DFT results

crystal, symmetry, method, result, experiment
Cs2O2, Immm, r²SCAN+rVV10, hull distance 0.0 meV atom⁻¹; atomization energy per atom 3.04 eV atom⁻¹; ρ_calc 4.86 g/cm³, "density = 4.74 g/cm³ (powder, X-ray density)"
Co12 P7 Tm2, P-6, DFT (r2SCAN), formation energy -0.7 eV atom⁻¹, -